Simulation summary

[rev-vdW-DF2//r2SCAN+rVV10] (100)-oriented HfF4 surface, reaction Hf* + 4 F* + Hacnac(g) → Hf vacancy + HfF3(acnac)(g) + HF(g) (acnac = 4-iminopent-2-en-2-olate) at a top Hf atom (originally bonded to 6 F), 1.52 nm² cell (remark: r2SCAN+rVV10 missed its lab check on which materials etch): overall energy of reaction per atom etched = 2.55 eV
[HSE06-D3(BJ)//r2SCAN+rVV10] beta-ZrF4 (100), reaction Zr* + 4 F* + 4 CH3OH(g) → Zr vacancy + Zr(OCH3)4(g) + 4 HF(g) at a top Zr atom (originally bonded to 6 F), 1.54 nm² cell (remark: r2SCAN+rVV10 missed its lab check on which materials etch): overall energy of reaction per atom etched = 4.83 eV
[rev-vdW-DF2//r2SCAN+rVV10] clean (-111)-oriented slab of monoclinic HfO2, reaction Hf* + 4 Hacac(g) → Hf vacancy holding 4 H + Hf(acac)4(g) at a top Hf atom (originally bonded to 6 O), 1.31 nm² cell (remark: r2SCAN+rVV10 missed its lab check on which materials etch): overall energy of reaction per atom etched = -2.09 eV
[rev-vdW-DF2//r2SCAN+rVV10] F-terminated α-Al2O3(0001) (15.3 F/nm²), reaction Al* + 3 F* + PMe3(g) → Al vacancy + AlF3(PMe3)(g) at a top Al atom (originally bonded to 3 O and 3 F), 1.37 nm² cell (remark: not checked against measurements): overall energy of reaction per atom etched = 2.50 eV
[HSE06-D3(BJ)//r2SCAN+rVV10] α-AlF3, (11-20) surface, reaction Al* + 3 F* + 2 H(Me2amd)(g) → Al vacancy + AlF(Me2amd)2(g) + 2 HF(g) (Me2amd = N,N'-dimethylacetamidinate) at a top Al atom (originally bonded to 5 F), 1.39 nm² cell (remark: r2SCAN+rVV10 missed its lab check on which materials etch): overall energy of reaction per atom etched = 3.98 eV
[RPBE//r2SCAN+rVV10] clean (-111)-oriented slab of monoclinic HfO2, reaction Hf* + 4 iPrOH(g) → Hf vacancy holding 4 H + Hf(OiPr)4(g) at a top Hf atom (originally bonded to 6 O), 1.31 nm² cell (remark: r2SCAN+rVV10 missed its lab check on which materials etch; the last uptake includes an O atom's return to its site): overall energy of reaction per atom etched = -0.52 eV
[r2SCAN+rVV10] ZrF4 (bulk) in C2/c, etch reaction ZrF4(s) + 3 H(Me2amd)(g) → ZrF(Me2amd)3(g) + 3 HF(g) (Me2amd = N,N'-dimethylacetamidinate): overall energy of reaction per atom etched = 4.00 eV
[RPBE//r2SCAN+rVV10] fluorinated (10-10) facet of wurtzite-phase ZnO carrying 11.9 F per square nanometre, reaction Zn* + 2 F* + Sn(acac)2(g) → Zn vacancy + ZnF(acac)(g) + SnF(acac)(g) at a top Zn atom (originally bonded to 4 F and 1 O), 1.34 nm² cell (remark: r2SCAN+rVV10 missed its lab check on which materials etch; the surface is metastable, as it has a lower form): overall energy of reaction per atom etched = 0.57 eV
[r2SCAN+rVV10] YF3 (bulk) in Pnma, etch reaction YF3(s) + 3 CH4(g) → Y(CH3)3(g) + 3 HF(g): overall energy of reaction per atom etched = 13.11 eV
[rev-vdW-DF2//r2SCAN+rVV10] ScF3 (bulk) in Pm-3m, etch reaction ScF3(s) + 2 HI(g) → ScFI2(g) + 2 HF(g) (remark: only r2SCAN+rVV10 has a lab check's verdict): overall energy of reaction per atom etched = 3.80 eV
[r2SCAN+rVV10] surface-fluorinated monoclinic ZrO2(-111) (F coverage: 18.0 atoms/nm²), reaction Zr* + 4 F* + CH3OH(g) → Zr vacancy + ZrF3(OCH3)(g) + HF(g) at a top Zr atom (originally bonded to already come out onto the surface, 6.4 Å from its site, and has 6 F), in a rebuilt form of the surface, 1.33 nm² cell (remark: this method missed its lab check on which materials etch; the surface has many rebuilt forms, and lower ones may exist; the surface is metastable, as it has a lower form): overall energy of reaction per atom etched = 2.91 eV
[RPBE//r2SCAN+rVV10] (100)-oriented LiF surface, reaction Li* + F* + 2 PMe3(g) → Li vacancy + LiF(PMe3)2(g) at a top Li atom (originally bonded to 5 F), 1.18 nm² cell (remark: not checked against measurements): overall energy of reaction per atom etched = 2.25 eV
[HSE06-D3(BJ)//r2SCAN+rVV10] ZnCl2 (bulk) in Pna21, etch reaction ZnCl2(s) + 2 PMe3(g) → ZnCl2(PMe3)2(g) (remark: only r2SCAN+rVV10 has a lab check's verdict): overall energy of reaction per atom etched = -0.57 eV
[RPBE//r2SCAN+rVV10] (0001)-oriented LaF3 surface, reaction La* + 3 F* + en(g) → La vacancy + LaF3(en)(g) (en = ethylenediamine) at a top La atom (originally bonded to 9 F), 1.33 nm² cell (remark: not checked against measurements): overall energy of reaction per atom etched = 1.93 eV
[ωB97M-V//r2SCAN+rVV10] fluorinated rutile SnO2(110) (9.3 F/nm²), reaction Sn* + 4 F* + 3 Hacac(g) → Sn vacancy + SnF(acac)3(g) + 3 HF(g) at a top Sn atom (originally bonded to 5 O and 1 F), 1.29 nm² cell (remark: r2SCAN+rVV10 missed its lab check on which materials etch; sensitive to the slab's thickness): overall energy of reaction per atom etched = 5.54 eV
[HSE06-D3(BJ)//r2SCAN+rVV10] GaF3(01-12) at its fivefold site, reaction Ga* + 3 F* + Hacac(g) → Ga vacancy + GaF2(acac)(g) + HF(g) at a top Ga atom (originally bonded to 5 F), 2.01 nm² cell (remark: r2SCAN+rVV10 missed its lab check on which materials etch): overall energy of reaction per atom etched = 3.16 eV